## Rb2PdF3Br (110) surface (Amm2, #38), 9.0 Å thick layer
vdW-DF3-opt1 results
remark: doubtful: the cells may differ in a second way, such as a distortion that only some of them made, so their differences needn't come from the stated change
E_vac − E_VBM: 4.87 eV

## BaCaCdAs2 (100) surface (Cmc2_1, #36), 4.4 Å thick layer
TM results
E_vac − E_VBM: 2.63 eV

## Co3Zn (110) surface (P4/mmm, #123), 3.6 Å thick layer
SOGGA results
net magnetization: 1.22 μB/atom

## LaY5N6 (C2/m)
DFT (PBEsol) results
calculated HOMO-LUMO gap: 0.114 eV

## Sr2Pd3Ge (R-3m, #166), neutral V_Pd defect, supercell of 24 atoms
TPSS results
average DOS within approximately ±0.4 eV of the Fermi level: 0.425 states/eV per atom

## tetragonal AgInSe2, Si_Ag defect, substituted fraction x = 1/10
DFT (PBEsol) results
remark: doubtful
substitution energy E_sub: 2.04 eV

## Cu5Al2Si (I4/mmm)
DFT (PBEsol) results
remark: without LO-TO splitting
highest Γ-point phonon frequency: 381 cm^-1

## B2 VRu (Pm-3m, #221), As_V defect, substituted fraction x = 1/16
r2SCAN+D3(BJ)-ATM results
average DOS within approximately ±0.4 eV of the Fermi level: 0.954 states/eV per atom
spin polarisation of the electronic states near the Fermi level: 55.49 %
total spin moment m_s of the cell: 11.22 μB
highest spin magnetic moment among all atomic sites: 1.090 μB

## ordered Sc0.5Al0.5N (P-4m2, #115)
r2SCAN+rVV10 results
mean atomic volume: 12.3 Å3/atom

## La5P4S (C2/m, #12), Se_P defect (site 1 of 2), substituted fraction x = 1/12
SG4 results
remark: doubtful: it includes the strain energy of another functional's geometry
substitution energy E_sub: -1.17 eV

## Na3CrO4 (I-42m), (100) surface, 7.5 Å film
HSE06 hybrid DFT results
calculated VBM–CBM gap: 0.16 eV

## Hf2NiCu3Al2 (P3m1), (11-20) surface, 8.3 Å film
r2SCAN meta-GGA results
electron work function: 4.57 eV

## Hf2CuSi4 (001) surface (Cmcm, #63), 9.1 Å thick layer
HSE06 hybrid DFT results
calculated VBM–CBM gap: 0.00 eV

## Hf3PTe3 (P2_1/m, #11)
r2SCAN meta-GGA results
lattice parameter a: 8.026 Å
lattice parameter b: 3.909 Å
lattice parameter c: 11.14 Å
mass per unit volume: 9.023 g/cm3
average nearest-neighbor distance: 2.681 Å
conventional unit cell angle β: 90.30 °

## Yb3InC (Pm-3m, #221)
r2SCAN meta-GGA results
remark: doubtful
average DOS within approximately ±0.4 eV of the Fermi level: 5.191 states/eV per atom

## InGa2 (Fd-3m, #227), Pb_In defect, substituted fraction x = 1/8
BEEF-vdW results
substitution energy E_sub: -0.03 eV